Relaxed structures from a DFT study of P on As's site at the Ga core of the Lomer edge dislocation in GaAs (F-43m)

They can include metastable forms and reference structures, such as a clean host or a free molecule. Learned potentials proposed many of the starting structures, and made any amorphous part.

The defect in the dipole's cell (As279Ga280P, charge +2), relaxed in r2SCAN:
560
Lattice="19.9079 -20.1493 -2.0116 19.9108 20.1493 1.9971 0 0 16.0337" pbc="T T T"
Ga 19.947 -18.002 -0.009
As 22.042 -16.567 -0.012
As 18.071 -16.507 -0.01
Ga 20.447 -12.25 -0.012
Ga 24.438 -12.29 -0.012
Ga 16.548 -12.132 -0.011
Ga 12.635 -11.97 -0.006
As 26.515 -10.89 -0.011
As 18.538 -10.75 -0.011
As 22.46 -10.816 -0.012
As 10.617 -10.665 -0.004
As 14.638 -10.663 -0.014
Ga 8.624 -6.67 -0.002
Ga 12.6 -6.671 -0.01
Ga 16.512 -6.561 -0.01
Ga 20.383 -6.477 -0.01
Ga 24.388 -6.471 -0.01
Ga 28.473 -6.382 -0.01
Ga 32.581 -6.382 -0.01
As 10.616 -5.36 -0.025
As 6.715 -5.224 -0.001
As 14.512 -5.223 -0.008
As 18.369 -5.035 -0.008
As 22.328 -5.026 -0.009
As 26.363 -4.976 -0.01
As 34.689 -4.977 -0.011
As 30.527 -4.857 -0.01
Ga 9.391 -1.259 -0.011
Ga 11.823 -1.261 -0.009
Ga 5.543 -0.826 -0.003
Ga 15.678 -0.826 -0.006
Ga 1.531 -0.743 -0.001
Ga 19.699 -0.743 -0.006
Ga 23.737 -0.698 -0.008
Ga 37.316 -0.697 -0.014
Ga 27.827 -0.62 -0.009
Ga 33.229 -0.619 -0.012
As 19.547 -19.401 1.995
Ga 18.292 -15.092 1.993
Ga 22.261 -15.144 1.993
As 20.33 -13.672 1.992
As 24.351 -13.746 1.992
As 16.477 -13.509 1.994
Ga 18.544 -9.359 1.994
Ga 22.466 -9.371 1.993
Ga 26.506 -9.399 1.993
Ga 10.615 -9.324 2.001
Ga 14.637 -9.325 1.994
As 8.607 -8.008 2.003
As 12.628 -8.009 1.996
As 16.589 -7.928 1.994
As 20.482 -7.899 1.994
As 24.472 -7.931 1.994
As 28.515 -7.879 1.994
Ga 10.604 -4.038 1.989
Ga 6.827 -3.866 2.005
Ga 14.39 -3.866 1.995
Ga 18.17 -3.626 1.996
Ga 22.142 -3.597 1.996
Ga 26.23 -3.521 1.995
Ga 34.825 -3.521 1.993
Ga 30.529 -3.363 1.994
As 8.78 -2.523 1.998
As 12.438 -2.525 2.005
As 5.105 -2.216 2.001
As 16.118 -2.214 1.999
As 20.057 -2.146 1.998
As 24.067 -2.115 1.997
As 36.984 -2.115 1.99
As 28.229 -2.021 1.995
As 32.825 -2.021 1.992
Ga 8.184 1.897 1.996
Ga 13.034 1.895 2.001
Ga 4.052 2.094 2.001
Ga 17.174 2.091 2.001
Ga 21.194 2.145 1.999
Ga 25.134 2.207 1.998
Ga 35.921 2.209 1.989
Ga 28.794 2.687 1.994
Ga 32.26 2.688 1.993
As 10.614 3.095 2
As 14.985 3.449 2.004
As 6.242 3.455 1.997
As 19.097 3.577 2.004
As 23.072 3.639 2.001
As 26.772 3.939 1.996
As 34.282 3.94 1.991
As 30.527 4.286 1.994
Ga 8.603 7.712 2.001
Ga 12.631 7.712 2.002
Ga 16.702 7.856 2.004
Ga 20.695 7.895 2.003
Ga 24.595 8.016 1.998
Ga 28.51 8.179 1.995
As 10.617 9.236 2.001
As 14.627 9.258 2.002
As 18.681 9.328 2.003
As 22.604 9.396 2.001
As 26.507 9.486 1.994
Ga 24.627 13.587 2
Ga 16.757 13.677 2.001
Ga 20.759 13.67 2
As 18.814 15.121 1.999
As 22.772 15.111 1.998
Ga 19.946 -18.002 3.999
As 22.042 -16.567 3.996
As 18.07 -16.506 3.998
Ga 20.447 -12.251 3.997
Ga 24.438 -12.29 3.996
Ga 16.552 -12.135 3.999
Ga 12.635 -11.97 4.002
As 26.515 -10.89 3.997
As 18.539 -10.751 3.998
As 22.46 -10.816 3.996
As 10.617 -10.665 4.005
As 14.641 -10.668 4
Ga 8.621 -6.668 4.008
Ga 12.603 -6.669 4
Ga 16.514 -6.562 3.998
Ga 20.384 -6.478 3.999
Ga 24.388 -6.471 3.998
Ga 28.473 -6.382 3.998
Ga 32.58 -6.382 3.998
As 10.616 -5.36 4.006
As 6.713 -5.225 4.009
As 14.515 -5.224 4.002
As 18.37 -5.035 4
As 22.329 -5.026 4
As 26.363 -4.976 3.999
As 34.689 -4.977 3.997
As 30.527 -4.857 3.998
Ga 11.824 -1.252 4.007
Ga 9.39 -1.249 4.005
Ga 5.542 -0.827 4.006
Ga 15.679 -0.826 4.003
Ga 1.53 -0.743 4.007
Ga 19.699 -0.743 4.003
Ga 23.737 -0.698 4.001
Ga 37.316 -0.697 3.994
Ga 27.827 -0.62 4
Ga 33.229 -0.619 3.996
As 7.742 0.517 4.002
As 13.482 0.513 4.01
As 3.669 0.692 4.005
As 17.56 0.69 4.006
As 21.594 0.747 4.004
As 25.629 0.821 4.002
As 35.425 0.823 3.993
As 29.284 1.35 3.998
As 31.771 1.351 3.998
Ga 10.615 4.626 4.005
Ga 6.408 4.9 4.004
Ga 14.82 4.896 4.008
Ga 18.878 5.001 4.007
Ga 22.851 5.055 4.004
Ga 26.68 5.311 4
Ga 34.375 5.312 3.995
Ga 30.528 5.585 3.998
As 8.583 6.205 4.004
As 12.648 6.204 4.006
As 16.788 6.398 4.008
As 20.811 6.472 4.007
As 24.667 6.639 4.002
As 28.518 6.846 4
As 32.537 6.847 3.995
Ga 10.618 10.742 4.005
Ga 14.637 10.75 4.006
Ga 18.677 10.776 4.007
Ga 22.598 10.788 4.005
Ga 26.505 10.825 4.002
As 16.671 12.216 4.005
As 20.659 12.246 4.004
As 24.553 12.219 4.003
As 12.629 12.269 4.005
Ga 22.966 16.522 4.003
Ga 19.001 16.552 4.003
As 21.082 18.003 4
As 19.547 -19.402 6.004
Ga 18.292 -15.091 6.003
Ga 22.26 -15.144 6.001
As 20.33 -13.672 6.001
As 24.349 -13.744 6
As 16.476 -13.509 6.005
Ga 18.544 -9.359 6.003
Ga 22.466 -9.371 6.001
Ga 26.506 -9.399 6.001
Ga 10.615 -9.323 6.008
Ga 14.637 -9.324 6.004
As 8.606 -8.008 6.013
As 12.628 -8.009 6.006
As 16.589 -7.928 6.004
As 20.482 -7.9 6.003
As 24.472 -7.931 6.002
As 28.515 -7.879 6.002
Ga 10.604 -4.037 6.021
Ga 6.828 -3.867 6.016
Ga 14.391 -3.866 6.006
Ga 18.17 -3.626 6.004
Ga 22.142 -3.597 6.004
Ga 26.23 -3.521 6.003
Ga 34.825 -3.521 6.001
Ga 30.529 -3.363 6.002
As 8.78 -2.523 6.008
As 12.439 -2.525 6.015
As 5.106 -2.216 6.01
As 16.118 -2.215 6.008
As 20.057 -2.146 6.007
As 24.067 -2.115 6.005
As 36.984 -2.115 5.999
As 28.229 -2.021 6.003
As 32.825 -2.021 6.001
Ga 8.185 1.896 6.011
Ga 13.034 1.894 6.015
Ga 4.052 2.094 6.01
Ga 17.174 2.092 6.01
Ga 21.195 2.146 6.008
Ga 25.134 2.208 6.006
Ga 35.921 2.21 5.997
Ga 28.795 2.687 6.003
Ga 32.26 2.688 6.002
As 10.614 3.095 6.01
As 14.985 3.449 6.015
As 6.242 3.455 6.008
As 19.097 3.577 6.012
As 23.073 3.641 6.009
As 26.772 3.94 6.004
As 34.282 3.941 5.999
As 30.527 4.286 6.002
Ga 8.603 7.712 6.009
Ga 12.631 7.712 6.01
Ga 16.701 7.856 6.011
Ga 20.694 7.895 6.011
Ga 24.591 8.013 6.008
Ga 28.51 8.178 6.004
As 10.617 9.236 6.009
As 14.626 9.258 6.01
As 18.681 9.328 6.011
As 22.604 9.395 6.01
As 26.504 9.481 6.008
Ga 24.625 13.585 6.009
Ga 16.756 13.677 6.009
Ga 20.758 13.67 6.009
As 18.813 15.121 6.007
As 22.771 15.111 6.007
Ga 19.946 -18.002 8.007
As 22.041 -16.567 8.005
As 18.07 -16.507 8.006
Ga 20.447 -12.25 8.006
Ga 24.438 -12.289 8.005
Ga 16.548 -12.132 8.01
Ga 12.635 -11.97 8.011
As 26.515 -10.889 8.006
As 18.537 -10.75 8.007
As 22.459 -10.815 8.005
As 10.617 -10.664 8.013
As 14.637 -10.663 8.013
Ga 8.624 -6.669 8.019
Ga 12.6 -6.669 8.01
Ga 16.512 -6.56 8.007
Ga 20.383 -6.478 8.007
Ga 24.388 -6.471 8.006
Ga 28.473 -6.382 8.006
Ga 32.581 -6.382 8.006
As 10.615 -5.357 8.039
As 6.715 -5.225 8.019
As 14.513 -5.223 8.013
As 18.369 -5.035 8.009
As 22.329 -5.026 8.008
As 26.363 -4.976 8.007
As 34.689 -4.977 8.006
As 30.527 -4.857 8.006
Ga 9.393 -1.261 8.023
Ga 11.824 -1.262 8.024
Ga 5.544 -0.826 8.014
Ga 15.678 -0.825 8.012
Ga 1.531 -0.743 8.016
Ga 19.699 -0.743 8.011
Ga 23.737 -0.698 8.01
Ga 37.316 -0.697 8.003
Ga 27.827 -0.62 8.008
Ga 33.229 -0.619 8.005
As 7.746 0.51 8.015
As 13.478 0.507 8.022
As 3.669 0.692 8.013
As 17.559 0.69 8.015
As 21.593 0.746 8.012
As 25.629 0.821 8.01
As 35.425 0.823 8.002
As 29.284 1.35 8.007
As 31.771 1.35 8.006
Ga 10.615 4.627 8.014
Ga 6.406 4.904 8.012
Ga 14.822 4.899 8.016
Ga 18.879 5.002 8.015
Ga 22.851 5.055 8.014
Ga 26.681 5.311 8.009
Ga 34.375 5.312 8.003
Ga 30.528 5.585 8.007
As 8.583 6.206 8.013
As 12.648 6.205 8.014
As 16.789 6.4 8.017
As 20.811 6.472 8.016
As 24.667 6.639 8.013
As 28.518 6.846 8.009
As 32.537 6.847 8.004
Ga 10.618 10.742 8.013
Ga 14.637 10.75 8.014
Ga 18.676 10.775 8.015
Ga 22.597 10.787 8.014
Ga 26.505 10.825 8.013
As 16.671 12.216 8.014
As 20.659 12.246 8.013
As 24.553 12.218 8.013
As 12.629 12.269 8.014
Ga 22.966 16.522 8.011
Ga 19.001 16.552 8.011
As 21.082 18.003 8.009
As 19.547 -19.401 10.012
Ga 18.293 -15.093 10.011
Ga 22.26 -15.144 10.009
As 20.33 -13.673 10.009
As 24.35 -13.744 10.008
As 16.477 -13.511 10.012
Ga 18.542 -9.358 10.012
Ga 22.464 -9.37 10.01
Ga 26.506 -9.398 10.01
Ga 10.615 -9.323 10.016
Ga 14.629 -9.316 10.018
As 8.614 -7.998 10.03
As 12.62 -7.998 10.023
As 16.586 -7.927 10.012
As 20.48 -7.899 10.012
As 24.471 -7.931 10.011
As 28.514 -7.879 10.011
Ga 6.829 -3.864 10.026
Ga 14.392 -3.862 10.016
Ga 18.169 -3.626 10.013
Ga 22.141 -3.597 10.013
Ga 26.23 -3.521 10.011
Ga 34.825 -3.521 10.01
Ga 30.529 -3.364 10.011
As 8.793 -2.539 10.026
As 12.429 -2.539 10.032
As 5.107 -2.215 10.018
As 16.118 -2.213 10.016
As 20.057 -2.147 10.015
As 24.066 -2.116 10.013
As 36.985 -2.116 10.007
As 28.229 -2.022 10.012
As 32.826 -2.022 10.009
Ga 8.183 1.901 10.016
Ga 13.037 1.899 10.021
Ga 4.052 2.095 10.018
Ga 17.175 2.092 10.018
Ga 21.194 2.145 10.016
Ga 25.134 2.207 10.015
Ga 35.921 2.209 10.006
Ga 28.794 2.687 10.011
Ga 32.26 2.687 10.01
As 10.614 3.097 10.018
As 6.24 3.458 10.015
As 14.987 3.452 10.022
As 19.098 3.578 10.02
As 23.072 3.639 10.018
As 26.772 3.939 10.013
As 34.282 3.94 10.008
As 30.527 4.285 10.01
Ga 8.602 7.713 10.017
Ga 12.631 7.713 10.018
Ga 16.702 7.856 10.02
Ga 20.694 7.895 10.02
Ga 24.594 8.016 10.018
Ga 28.51 8.179 10.013
As 10.617 9.237 10.018
As 14.627 9.258 10.019
As 18.682 9.329 10.02
As 22.604 9.395 10.019
As 26.507 9.485 10.021
Ga 24.627 13.586 10.017
Ga 16.757 13.677 10.017
Ga 20.759 13.67 10.017
As 18.814 15.121 10.016
As 22.771 15.111 10.015
Ga 10.608 -4.071 10.085
Ga 19.946 -18.002 12.016
As 22.041 -16.567 12.013
As 18.071 -16.507 12.015
Ga 20.447 -12.251 12.014
Ga 24.438 -12.289 12.013
Ga 16.551 -12.135 12.016
Ga 12.634 -11.97 12.019
As 26.515 -10.889 12.014
As 18.538 -10.751 12.015
As 22.46 -10.816 12.013
As 10.617 -10.664 12.022
As 14.64 -10.669 12.016
Ga 8.676 -6.635 12.024
Ga 12.55 -6.635 12.017
Ga 16.498 -6.562 12.016
Ga 20.376 -6.477 12.016
Ga 24.386 -6.471 12.015
Ga 28.472 -6.382 12.015
Ga 32.581 -6.383 12.015
P 10.616 -5.371 12.025
As 6.733 -5.227 12.026
As 14.495 -5.225 12.019
As 18.358 -5.036 12.017
As 22.324 -5.027 12.017
As 26.362 -4.976 12.016
As 34.691 -4.977 12.014
As 30.527 -4.857 12.015
Ga 9.39 -1.243 12.022
Ga 11.827 -1.246 12.024
Ga 5.542 -0.825 12.023
Ga 15.681 -0.825 12.02
Ga 1.531 -0.743 12.024
Ga 19.7 -0.743 12.019
Ga 23.738 -0.698 12.018
Ga 37.316 -0.697 12.011
Ga 27.827 -0.62 12.016
Ga 33.229 -0.619 12.013
As 7.739 0.519 12.019
As 13.485 0.516 12.027
As 3.668 0.693 12.021
As 17.561 0.691 12.023
As 21.594 0.747 12.02
As 25.629 0.821 12.019
As 35.425 0.823 12.01
As 29.284 1.35 12.015
As 31.771 1.35 12.014
Ga 10.615 4.628 12.022
Ga 6.406 4.903 12.02
Ga 14.822 4.899 12.025
Ga 18.878 5.001 12.024
Ga 22.85 5.054 12.022
Ga 26.681 5.311 12.017
Ga 34.375 5.312 12.012
Ga 30.528 5.584 12.015
As 8.583 6.206 12.021
As 12.649 6.205 12.023
As 16.789 6.4 12.025
As 20.811 6.471 12.024
As 24.667 6.637 12.02
As 28.518 6.845 12.017
As 32.537 6.846 12.012
Ga 10.618 10.742 12.022
Ga 14.638 10.75 12.023
Ga 18.678 10.776 12.024
Ga 22.599 10.788 12.023
Ga 26.512 10.832 12.027
As 16.672 12.216 12.022
As 20.661 12.247 12.022
As 24.555 12.219 12.021
As 12.629 12.269 12.022
Ga 22.969 16.522 12.019
Ga 19.002 16.552 12.02
As 21.084 18.002 12.018
As 19.547 -19.402 14.02
Ga 18.292 -15.092 14.019
Ga 22.26 -15.144 14.018
As 20.33 -13.673 14.018
As 24.35 -13.744 14.017
As 16.477 -13.511 14.02
Ga 18.542 -9.359 14.019
Ga 22.465 -9.37 14.018
Ga 26.506 -9.398 14.019
Ga 10.615 -9.323 14.027
Ga 14.629 -9.316 14.013
As 8.614 -7.997 14.019
As 12.62 -7.998 14.011
As 16.587 -7.928 14.02
As 20.48 -7.899 14.019
As 24.471 -7.931 14.019
As 28.514 -7.879 14.019
Ga 10.606 -4.07 13.966
Ga 6.829 -3.863 14.028
Ga 14.391 -3.862 14.019
Ga 18.169 -3.626 14.021
Ga 22.141 -3.597 14.021
Ga 26.229 -3.521 14.02
Ga 34.825 -3.521 14.018
Ga 30.529 -3.364 14.019
As 8.792 -2.538 14.014
As 12.428 -2.539 14.023
As 5.107 -2.215 14.026
As 16.118 -2.213 14.025
As 20.056 -2.146 14.023
As 24.066 -2.116 14.022
As 36.985 -2.116 14.015
As 28.228 -2.022 14.02
As 32.826 -2.021 14.017
Ga 8.183 1.901 14.025
Ga 13.036 1.899 14.029
Ga 4.052 2.095 14.026
Ga 17.175 2.092 14.027
Ga 21.194 2.145 14.025
Ga 25.134 2.207 14.023
Ga 35.921 2.21 14.014
Ga 28.794 2.686 14.019
Ga 32.26 2.687 14.018
As 10.614 3.097 14.026
As 6.24 3.458 14.024
As 14.987 3.452 14.031
As 19.098 3.578 14.029
As 23.072 3.639 14.026
As 26.772 3.939 14.021
As 34.282 3.94 14.016
As 30.527 4.285 14.019
Ga 8.602 7.713 14.026
Ga 12.631 7.713 14.027
Ga 16.702 7.856 14.029
Ga 20.694 7.895 14.028
Ga 24.592 8.013 14.025
Ga 28.511 8.178 14.021
As 10.617 9.237 14.026
As 14.627 9.258 14.027
As 18.681 9.328 14.028
As 22.604 9.395 14.027
As 26.504 9.479 14.025
Ga 24.641 13.585 14.026
Ga 16.759 13.677 14.026
Ga 20.766 13.671 14.025
As 18.818 15.121 14.024
As 22.783 15.11 14.023
As 7.745 0.511 16.023
As 13.479 0.507 16.032
As 3.669 0.692 16.03
As 17.559 0.69 16.031
As 21.593 0.746 16.029
As 25.629 0.821 16.027
As 35.425 0.823 16.018
As 29.284 1.35 16.024
As 31.771 1.35 16.023
Ga 10.615 4.627 16.03
Ga 6.406 4.903 16.029
Ga 14.822 4.899 16.034
Ga 18.878 5.001 16.032
Ga 22.85 5.054 16.03
Ga 26.681 5.311 16.026
Ga 34.375 5.312 16.02
Ga 30.528 5.584 16.023
As 8.583 6.206 16.03
As 12.649 6.205 16.031
As 16.789 6.4 16.034
As 20.811 6.472 16.033
As 24.667 6.637 16.029
As 28.518 6.846 16.025
As 32.537 6.846 16.021
Ga 10.618 10.742 16.031
Ga 14.638 10.75 16.031
Ga 18.678 10.776 16.032
Ga 22.6 10.788 16.03
Ga 26.513 10.833 16.022
As 16.672 12.216 16.03
As 20.661 12.247 16.029
As 24.555 12.219 16.029
As 12.629 12.269 16.031
Ga 22.968 16.522 16.027
Ga 19.002 16.552 16.028
As 21.084 18.002 16.025
